DFT (PBEsol) gives NbGaBaO$_{5}$ [C2/c] a volume per atom of 14 Å3/atom.
hybrid DFT (HSE06) predicts that AlB$_{2}$P$_{2}$As [Imm2] (at a pressure of 5 GPa) has a calculated direct band gap of 0.964 eV.
MVS predicts that SnMgGe$_{2}$O$_{4}$ [I4mm] (remark: doubtful) has a hole eff. mass (directional harmonic avg.) of 2.068 m_e.
DFT (PBEsol) predicts that IrLaH$_{6}$ [R-3m] (ε$_{biax}$ = -2.4% in the (11-20) plane) has an energy difference ΔE with respect to the unstrained lattice of 5.303 meV per atom and a mean biaxial stress (tension positive) of -4.079 GPa.